{"compound": "splitting of the Si–Si bond of the SiGe model cluster SiH(GeH3)2-SiH3 with water as both reactant and solvent", "system": "3 additional explicit water molecules, pure water, direct pathway without an adduct", "method": "r2SCAN-D4/SMD//B3LYP-D4", "remark": "this method missed its lab check; the change with temperature is unreliable", "log10 of the Eyring rate constant per bond (s⁻¹) in pure water at 80 °C": -9.7, "log10 of the Eyring rate constant per bond (s⁻¹) in pure water at 160 °C": -6.9}
{"compound": "the aqueous cleavage of the Nb-O bond of NbO(OH)2-ONbO(OH)2 (a cluster model of Nb2O5) by H2O2 (keeping its O-O bond)", "system": "3 further explicit waters, etchant at 1 mol/L, a path on which the metal first binds the new group", "method": "ωB97M-V/C-PCM//B3LYP-D4", "remark": "this method missed its lab check; the change with temperature is unreliable; the metal has fewer neighbors than in many solids, so may react far more easily than its film; the metal may hold too few waters; ωB97M-V's barriers on metals are below measured ones; forms with a further bridge, which can be much lower, were left out", "lg(k/s⁻¹) per bond from Eyring theory at 80 °C and c(etchant) = 1 mol/L": 10.7}
{"compound": "aqueous Si-N scission with F⁻ as the etching species (Si(OH)3-NHBH2 cluster for SiBN)", "system": "3 extra explicit H2O, [etchant] = 1 M, associative pathway", "method": "ωB97M-V/C-PCM//B3LYP-D4", "remark": "this method missed its lab check; the change with temperature is unreliable; ωB97M-V's Si-N barriers are far below those from measured etch rates", "lg(k/s⁻¹) per bond from Eyring theory at 80 °C and c(etchant) = 1 mol/L": -1.3}
{"compound": "the aqueous cleavage of the Si-O bond of Si(OSiH3)3-OH (a cluster model of SiO2) by HCl", "system": "3 further explicit waters, etchant at 1 mol/L, its parts already together, direct path with no adduct", "method": "r2SCAN-D4/SMD//B3LYP-D4", "remark": "this method missed its lab check; the change with temperature is unreliable", "base-10 logarithm of the per-bond Eyring rate in s⁻¹ at 80 °C and a pre-associated etchant concentration of 1 mol L⁻¹": -1.5}
{"compound": "combined attack of HF and H3O⁺ on a Si(OH)2F-OSiH3 cluster representing SiO2 with Si–O bond rupture in aqueous medium", "system": "with 3 extra water molecules treated explicitly, 1 mol L⁻¹ preassembled etchant, via an associative pathway", "method": "DLPNO-CCSD(T)/CBS//B3LYP-D4 plus ωB97M-V/SMD solvation", "remark": "this method missed its lab check; the change with temperature is unreliable", "base-10 logarithm of the per-bond Eyring rate in s⁻¹ at 80 °C and a pre-associated etchant concentration of 1 mol L⁻¹": 2.4}
{"compound": "reaction Si(OH)F2-SiH3 + H2O (Si-Si cleavage, aqueous, Si cluster model)", "system": "pure water, 3 explicit water molecules added, via the associative pathway", "method": "PBE0-D3(BJ)/SMD//B3LYP-D4", "remark": "this method missed its lab check; the change with temperature is unreliable", "log10 of the Eyring rate constant per bond (s⁻¹) in pure water at 80 °C": -1.9, "log10 of the Eyring rate constant per bond (s⁻¹) in pure water at 160 °C": -0.7}
{"compound": "aqueous-phase reaction of OH⁻ with GeF3-GeH3 (Ge cluster model) that breaks the Ge-Ge bond", "system": "3 extra explicit H2O, [etchant] = 1 M, associative pathway", "method": "ωB97M-V/C-PCM//B3LYP-D4", "remark": "this method missed its lab check; the change with temperature is unreliable; ωB97M-V's barriers for Ge and SiGe are far above those from measured etch rates", "lg(k/s⁻¹) per bond from Eyring theory at 80 °C and c(etchant) = 1 mol/L": -6.3}
{"compound": "aqueous oxidation of the Si-Si bond of SiH2(OH)-SiH2BH3⁻ (a cluster model of boron-doped silicon) by peracetic acid", "system": "3 extra explicit H2O, [etchant] = 1 M, multistep oxidation pathway", "method": "LC-ωPBE-D3(BJ)/SMD//B3LYP-D4", "remark": "this method missed its lab check; the change with temperature is unreliable", "lg(k/s⁻¹) per bond from Eyring theory at 80 °C and c(etchant) = 1 mol/L": -5.0}
{"compound": "the aqueous cleavage of the Si-N bond of Si(NH2)3-NHSiH3 (a cluster model of silicon nitride) by F⁻ with NH4⁺", "system": "3 further explicit waters, etchant at 1 mol/L, its parts already together, associative path", "method": "r2SCAN-D4/SMD//B3LYP-D4", "remark": "this method missed its lab check; the change with temperature is unreliable; probably overstates the barrier, as another protonated group would leave first; ωB97M-V's Si-N barriers are far below those from measured etch rates", "base-10 logarithm of the per-bond Eyring rate in s⁻¹ at 80 °C and a pre-associated etchant concentration of 1 mol L⁻¹": 4.1}
{"compound": "aqueous Sc-N scission with H3PO4 as the etching species (Sc(OH)2(H2O)-NHSc(OH)2(H2O) cluster for ScN)", "system": "3 additional explicit waters, etchant concentration 1 mol/L, via initial coordination of the entering group to the metal", "method": "LC-ωPBE-D3(BJ)/SMD//B3LYP-D4", "remark": "this method missed its lab check; the change with temperature is unreliable; rough, as its top isn't a saddle; the metal has fewer neighbors than in many solids, so may react far more easily than its film; the metal may hold too few waters; ωB97M-V's barriers on metals are below measured ones; forms with a further bridge, which can be much lower, were left out", "lg(k/s⁻¹) per bond from Eyring theory at 80 °C and c(etchant) = 1 mol/L": 4.4, "lg(k/s⁻¹) per bond from Eyring theory at 160 °C and c(etchant) = 1 mol/L": 6.2}
{"compound": "cleavage of the Si–O bond in Si(OH)3-OH by aqueous HF2⁻", "system": "no further explicit waters, etchant at 1 mol/L, associative path", "method": "DLPNO-CCSD(T)/CBS//B3LYP-D4 plus ωB97M-V/SMD solvation", "remark": "this method missed its lab check; the change with temperature is unreliable; with so few waters the separated reactants lie too high, so the etchant seems too reactive", "lg(k/s⁻¹) per bond from Eyring theory at 80 °C and c(etchant) = 1 mol/L": 7.5}
{"compound": "Al–O bond cleavage by HBr in the aluminum silicate cluster model Al(OH)2(H2O)-OSi(OH)3 in aqueous solution", "system": "via initial addition of the incoming ligand to the metal, 1 M etchant as a preformed complex, 3 added explicit waters", "method": "r2SCAN-D4/SMD//B3LYP-D4", "remark": "this method missed its lab check; the change with temperature is unreliable; the metal has fewer neighbors than in many solids, so may react far more easily than its film; the metal may hold too few waters; ωB97M-V's barriers on metals are below measured ones; forms with a further bridge, which can be much lower, were left out", "base-10 logarithm of the per-bond Eyring rate in s⁻¹ at 80 °C and a pre-associated etchant concentration of 1 mol L⁻¹": 4.0}
{"compound": "Ge–Si bond-breaking reaction of the SiGe model cluster Ge(SiH3)(OH)2-SiH3 with HO2⁻ (O–O bond retained) in water", "system": "3 extra explicit H2O, [etchant] = 1 M, associative pathway", "method": "r2SCAN-D4/SMD//B3LYP-D4", "remark": "this method missed its lab check; the change with temperature is unreliable; ωB97M-V's barriers for Ge and SiGe are far above those from measured etch rates", "lg(k/s⁻¹) per bond from Eyring theory at 80 °C and c(etchant) = 1 mol/L": 0.3}
{"compound": "the aqueous cleavage of the Si-Si bond of Si(SiH3)(OH)F-SiH3 (a cluster model of silicon) by water", "system": "3 further explicit waters, in pure water, associative path", "method": "ωB97M-V/C-PCM//B3LYP-D4", "remark": "this method missed its lab check; the change with temperature is unreliable", "log10 of the Eyring rate constant per bond (s⁻¹) in pure water at 80 °C": -1.9, "log10 of the Eyring rate constant per bond (s⁻¹) in pure water at 160 °C": -0.7}
{"compound": "HF attack on SiH2(NH2)–NHSiH3 (molecular model of hydrogen-rich SiN_x or polysilazane) in water with cleavage of the Si–N bond", "system": "3 extra explicit H2O, [etchant] = 1 M, associative pathway", "method": "LC-ωPBE-D3(BJ)/SMD//B3LYP-D4", "remark": "this method missed its lab check; the change with temperature is unreliable; probably overstates the barrier, as another protonated group would leave first; ωB97M-V's Si-N barriers are far below those from measured etch rates", "lg(k/s⁻¹) per bond from Eyring theory at 80 °C and c(etchant) = 1 mol/L": 4.0}
{"compound": "the aqueous cleavage of the Si-O bond of Si(OSiH3)2(CH3)-OSiH3 (a cluster model of a low-k organosilicate) by H2F3⁻", "system": "3 further explicit waters, etchant at 1 mol/L, associative path", "method": "ωB97M-V/C-PCM//B3LYP-D4", "remark": "this method missed its lab check; the change with temperature is unreliable", "lg(k/s⁻¹) per bond from Eyring theory at 80 °C and c(etchant) = 1 mol/L": 0.0}